Computed values

Compound; Symmetry; Method; Remark; Result
ScCo3Si2; P6/mmm; r2SCAN; -; "absorption of a small sphere in water (400 to 700 nm) 18 μm²/μm³; absorption of a small sphere in water (700 to 1350 nm) 5.1 μm²/μm³"
AgCdInF6; P4_2nm; r2SCAN; -; "electron mass (in the ab plane) 0.48 m_e; electron mass (along c) 0.45 m_e"
Ti4CoNi; F-43m; r2SCAN; -; "field gradient Vzz (Co) 5.22 ×10²¹ V/m²; field gradient's asymmetry (Co) 0.00; quadrupole coupling size (Co) 53.0 MHz; highest NQR line (Co) 11.4 MHz; field gradient Vzz (Ni) 1.62 ×10²¹ V/m²; field gradient's asymmetry (Ni) 0.00"
Ba5Os3O15Cl; P6_3cm; r2SCAN; -; net magnetic moment 0.12 μB per atom
Ba2Au15In2; R-3m; r2SCAN; -; "permittivity at 633 nm (ε1) -9.9; permittivity at 633 nm (ε2) 12"
Ba2Ti2O5; Pmmm; r2SCAN+U; -; "resistivity times mean free path along worst axis 115 ×10⁻¹⁶ Ω m²; spin polarisation of current -12 %"
Sr3Ce2ZrP6; C2/m; r2SCAN+rVV10 shifted to the HSE06 gap; -; "refractive index at long wavelengths 3.67; electronic permittivity 13.5; refractive index at 589 nm 3.20; birefringence at long wavelengths 0.459; birefringence at 589 nm 0.324; onset of direct absorption at 1 per μm 1.28 eV"
Fr2CdS2; Ibam; r2SCAN+rVV10; -; "quadrupole coupling size (S) 10.6 MHz; highest NQR line (S) 5.29 MHz"
Mg2Au3Bi; P4/mmm; r2SCAN; -; "absorption of a small sphere in water (400 to 700 nm) 12 μm²/μm³; absorption of a small sphere in water (700 to 1350 nm) 3.0 μm²/μm³"
half-Heusler ZrPtPb; -; r2SCAN; -; "shear modulus 58.6 GPa; Young's modulus 153 GPa; Poisson ratio 0.31; density 12.1 g/cm³; hydrostatic bulk modulus 134 GPa; universal anisotropy index 0.06"
Li2Mg3MnO6; C2/m; r2SCAN+U; -; "electron mass (at 9° from [101]) 0.71 m_e; electron mass (along b) 3.0 m_e; electron mass (at 8° from [10−1]) 8.0 m_e"
Dy2Co(SO4)2(TeO3)2; P-1; r2SCAN+U shifted to the HSE06 gap; 4f levels left out; "onset of direct absorption at 1 per μm 5.20 eV; calculated onset above band gap 0.46 eV; onset of direct absorption at 10 per μm 6.07 eV; direct absorption at 589 nm 0.00 per μm; efficiency of an ideal solar cell 0.5 μm thick by direct absorption 0.0 %"
Sr6ScAl(BO3)6; R-3; r2SCAN; -; "hole mass (in the ab plane) 18 m_e; hole mass (along c) 16 m_e"
RbKH2Br4; I422; r2SCAN+rVV10; -; "nearest neighbours (H–Br) 1.70 Å; nearest neighbours (K–Br) 3.45 Å; nearest neighbours (Rb–Br) 3.45 Å"
Ta2NbTe6; C2/m; r2SCAN+rVV10; -; "mean Bader charge (Ta) 1.28 e; mean Bader charge (Nb) 1.05 e; mean Bader charge (Te) -0.60 e"
Pd5GaAs; P4/mmm; r2SCAN; -; "electrons per atom (filled shells, Pd 4d) 9.2; band centre from the Fermi level (filled shells, Pd 4d) -3.18 eV; electrons per atom (filled shells, Ga 4s) 1.2; band centre from the Fermi level (filled shells, Ga 4s) -6.74 eV; electrons per atom (filled shells, Ga 4p) 2.0; band centre from the Fermi level (filled shells, Ga 4p) -4.00 eV"